When an O atom (bonded to 3 Ga at 1.85 to 1.98 Å) in InGaZnO4 quenched into the amorphous state at 270 K ps⁻¹ (defect-free, quenched sample 6) is calculated with r²SCAN with semicore states (remark: such values missed their lab check; a learned potential made the glass), the quadrupole coupling C_Q of ¹⁷O is 4.83 MHz.